Br + Mo system (two neutral atoms in free space), lowest electronic state found, relative to the separate atoms by scalar-relativistic ωB97M-V (remark: not checked against measurements) => pair interaction energy at an interatomic distance of 1.3 Å 50.19 eV, pair interaction energy at an interatomic distance of 1.4 Å 32.17 eV, pair interaction energy at an interatomic distance of 1.5 Å 20.27 eV, pair interaction energy at an interatomic distance of 1.6 Å 12.19 eV, pair interaction energy at an interatomic distance of 1.8 Å 3.064 eV, pair interaction energy at an interatomic distance of 2 Å -1.170 eV
gas-phase ion-pair formation e⁻ + Et2O → CH3CHOCH2CH3⁺ + H⁻ + e⁻, parent molecule: diethyl ether by PBE0-D3(BJ)//ωB97X-D3(BJ) (remark: not checked against measurements) => thermodynamic energy threshold E_thr at 0 K 9.43 eV
amorphous Ga2O3, O atom (bonded to 3 Ga; 3.46 Å from the defect) at interstitial H (charge -1; as a hydroxyl; nearest metals Ga at 2.4 Å, Ga at 2.7 Å, Ga at 2.8 Å, Ga at 2.9 Å and Ga at 3.1 Å) by r²SCAN (remark: not checked against measurements; a learned potential made the glass; metals trap two of the electrons, and in HSE06 such forms are almost never as stable as charge +1; without the cell's charged background, about 0.2 eV higher per unit of positive charge; with the core hole its sign may differ) => initial-state chemical shift of the O 1s binding energy from its mean in the defect-free film -0.63 eV, initial-state O 1s core-level binding energy shift relative to the same atom in the defect-free structure 0.00 eV
B/P co-doped amorphous silica (3 B and 2 P per 14 Si, Si28B6P4O75 supercell), one HCl molecule, at one cell's bottleneck, in a ring of 5 Si, 1 B, 1 P and 7 O atoms, centred 2.22 Å from the nearest atom of the undisturbed glass, closest contact H to O 2.19 Å by rev-vdW-DF2 on r2SCAN+rVV10 geometries (remark: not checked against measurements; the glass is a bond-switching model; for the intact gas, which may also react with the glass) => overall permeation barrier along the optimal minimum-energy path (MEP) through the glass, referenced to the isolated gas species 0.99 eV, overall diffusion barrier along the optimal minimum-energy path (MEP) through the glass, referenced to the lowest-energy site 1.43 eV
F_O in low-density a-InGaZnO4 (5.53 g/cm³), at an O site originally bonded to In at 2.13 Å, In at 2.16 Å, In at 2.22 Å, In at 2.34 Å by r²SCAN (remark: a learned potential made the glass; not checked against measurements; one site in one model) => incorporation energy of ½F2 into the O vacancy (initial charge 0, final charge +1, Fermi energy at the CBM, negative if exothermic) -4.52 eV, incorporation energy of ½F2 into the O vacancy (initial charge +2, final charge +1, Fermi energy at the CBM, negative if exothermic) -5.30 eV
surface reaction CH3C(CH2)CH3_ads → CH3C(CH)CH3_ads + H_ads on single-crystal Rh(111) by optB88-vdW//rev-vdW-DF2 (remark: the same calculation in rev-vdW-DF2 missed its lab check) => intrinsic activation energy of the surface step, from the adsorbed reactant 0.48 eV, apparent activation energy relative to the gas-phase reactant -0.74 eV
pyridine* on clean Ir(111), coverage 0.98 per nm², intact by vdW-DF2 => shortest C(adsorbate)-Ir(surface) bond length 2.28 Å
gas-phase dissociative ionization e⁻ + SnMe2(tBu) → SnMe(tBu)⁺ + CH3 + 2 e⁻ by PBE0-D3(BJ)//ωB97X-D3(BJ) (remark: not checked against measurements) => thermodynamic energy threshold E_thr at 0 K 8.74 eV
interstitial O at the (113) TB in C54-type TiSi2, one solute atom per 0.72 nm², with a the shortest axis and c the longest by GGA-PBEsol (remark: not checked against measurements) => E_seg at the most stable site, relative to a bulk TiSi2 interstitial site (negative = bound) -2.04 eV
O vacancy with 2 Al substituting for 2 neighboring Hf near the a-HfO2/a-In3GaZn2O8 interface, 0.1 Å into the amorphous HfO2 from interface 1 by HISS (remark: one site in one model; a lower structure may be missing; a nearby site is lower; a lower state of another sort isn't counted; includes a wider rearrangement of the stack; a hybrid's energy for a metal is a doubtful reference; not checked against measurements) => passivation reaction energy (negative if exothermic) exchanging atoms with fcc Al and hcp Hf (Fermi level at mid-gap of amorphous In3GaZn2O8) 7.24 eV
Pca2_1 Hf0.5Zr0.5O2 (100) slab in vacuum (2 cation layers), polar axis c, Hf and Zr in alternate planes, with 2 × (O replaced by 2 F) on each face per 26 Å² cell by r2SCAN+rVV10 (remark: not checked against measurements) => average cation Bader charge in cation layer 1 (counted from the positive polar surface) 2.76 e, average cation Bader charge in cation layer 2 (counted from the positive polar surface) 2.76 e
*CH2CC → *CHCC + *H on the Al/Ir-terminated IrAl(110) facet by r2SCAN+rVV10//rev-vdW-DF2 (remark: not checked against measurements) => reaction energy E_rxn, non-interacting separate adsorbates 0.66 eV
the reaction PF* → F* + P* on Al-terminated RuAl(100) by harmonic transition-state theory on rev-vdW-DF2 (remark: this method missed its lab check on barriers; no saddle, as the path falls straight to the products) => base-10 logarithm of the forward reaction rate constant in s⁻¹ at 200 °C 10.6, base-10 logarithm of the forward reaction rate constant in s⁻¹ at 300 °C 10.9, base-10 logarithm of the forward reaction rate constant in s⁻¹ at 400 °C 11.1, log10(k_rev/s⁻¹) at 300 °C, per site at unit coverages -8.4
diamond cubic Si [Fd-3m, cubic], interstitial vanadium atom, charge 0, spin 5/2, about Td symmetry, nucleus: Si with 4 Si at 2.35 to 2.36 Å, 4.51 Å from the atom with the most spin, mean of 12 alike by PBEsol on HSE06 geometries (remark: the ground state is unsure) => Voronoi spin population of the atom 0.017 electrons
Mo [Im-3m], Cl trapped at a vacancy, Cl next to 9 Mo by PBEsol on rescaled r2SCAN geometries (remark: not checked against measurements) => interstitial Cl–vacancy binding energy without zero-point correction (positive = attractive) 6.11 eV, E_b(Cl–vacancy) for interstitial Cl (positive = bound, incl. r²SCAN ZPE) 6.15 eV
AbA-BcB-AbA-BcB-AbA-stacked 5-layer MoS2, sites lettered from the bottom, anions in capitals by optB86b-vdW (remark: not checked against measurements) => VBM energy with the top-side vacuum level set to zero -5.463 eV, vacuum-aligned CBM (top-side vacuum reference) -4.483 eV